Computed values

compound, space group, method, remark, energy of mixing from Hf5Te8 and Hf5Se8 in the C2/m structure [meV/atom]
Hf₅Te₄Se₄, "C2/m, No. 12", OFR2, doubtful: it includes the strain energy of another functional's geometry, 20.15